DFT-r2SCAN run on NbW4Mo (C2/m), +1.5% uniaxial strain along [010] (remark: without LO-TO splitting) finished: highest zone-center phonon = 272 cm-1
DFT-HSE06 run on KGeP (P3m1) finished: theoretical band gap = 1.36 eV
CHGNet 0.3.0 (machine-learned potential) run on WPt3 (Pm-3m) finished: lowest optical phonon at the zone centre (negative if imaginary) = 52.40 cm⁻¹
MS1 run on Cd3 Mg1 Te4 (No. 160) finished: volume = 34.9 Å³/atom
DFT (LDA) run on Al3 Cu1 Ni2 (No. 65) finished: density of states within about 0.2 eV of the Fermi level = 0.262 states/eV per atom
PET-MAD-S 1.6 (machine-learned potential) run on Sr2Au (Pnnm), -1.2% biaxial strain in the (010) plane finished: lowest optical phonon at the zone centre (negative if imaginary) = 29.43 cm⁻¹
DFT-PBEsol run on Cs1 Po4 Rb2 Ta1 (No. 121) (remark: doubtful) finished: mean electronic relative permittivity = 5.887, long-wavelength refractive index (mean over directions) = 2.426
DFT-r2SCAN run on Co2 K1 P2 (No. 139) finished: lowest optical phonon at the zone centre (negative if imaginary) = 115.8 cm⁻¹
PET-OMAD-S (machine-learned potential) run on As2 Ga1 In5 Sb4 (No. 5), +4.5% biaxial strain in the (001) plane finished: lowest optical phonon at the zone centre (negative if imaginary) = 39.83 cm⁻¹
WC run on Ba2SrAg (P4/mmm) finished: density of states within about 0.2 eV of the Fermi level = 0.989 states/eV per atom, mean Fermi velocity = 2.889 10⁵ m/s
DFT-HSE06 run on Ga4 Ta1 V3 (No. 8) finished: theoretical band gap = 0.00 eV
DFT-r2SCAN run on RbKBr2 (Fm-3m) (remark: without LO-TO splitting) finished: highest zone-center phonon = 88 cm-1
DFT-PBEsol run on Ca2Au2AsSb (P3m1) (remark: without LO-TO splitting) finished: highest zone-center phonon = 212 cm-1
DFT-PBEsol run on monoclinic tungsten trioxide (No. 14), -3% uniaxial strain along [100] (remark: without LO-TO splitting) finished: highest zone-center phonon = 1060 cm-1
r2SCAN+SOC run on As3 Cd3 S2 Sc3 Se1 (No. 8) finished: formation energy = -1.00 eV/atom
DFT-PBEsol run on Mo2 Ta1 (No. 63) (remark: without LO-TO splitting) finished: highest zone-center phonon = 249 cm-1
MS1 run on zinc-blende MgSe (F-43m) finished: volume = 26.6 Å³/atom
DFT-PBEsol run on Ga2B2As3Sb (Cm) finished: theoretical band gap = 0.00 eV
DFT-HSE06 run on Ba2 Ir1 O6 Zn1 (No. 225), -2% biaxial strain in the (001) plane (remark: not the ground state) finished: largest spin moment on one atom = 1.392 μB, energy relative to the unstrained cell = 6.392 meV/atom, mean in-plane stress, positive in tension = -4.089 GPa
DFT-r2SCAN run on Li1 Pt1 Ta1 Zn1 (No. 216) finished: theoretical band gap = 1.10 eV
DFT-PBEsol run on Ba3Au2Zn2As4 (P-3m1), +1.5% uniaxial strain along [1-100] finished: theoretical band gap = 0.00 eV
DFT-r2SCAN run on Ag3 Cu2 (No. 71), on the lattice of Au2Ag3 finished: lowest optical phonon at the zone centre (negative if imaginary) = 33.39 cm⁻¹
rSCAN run on Al2 As1 Ga1 P2 (No. 156), +1% uniaxial strain along [11-20] finished: volume = 21.4 Å³/atom
DFT-PBEsol run on Zn2SSe (P3m1), at 4 GPa finished: lowest optical phonon at the zone centre (negative if imaginary) = 53.69 cm⁻¹, mean lattice thermal conductivity at 300 K = 18.43 W/(m K), lattice thermal conductivity across the c axis at 300 K = 19.08 W/(m K), lattice thermal conductivity along the c axis at 300 K = 17.13 W/(m K), mean lattice thermal conductivity at 300 K with a single isotope of each element = 19.34 W/(m K)